Ba2RhSb (Amm2) by r2SCAN+rVV10 → interband ε2 (3 eV) 7.8, interband ε2 (5 eV) 5.1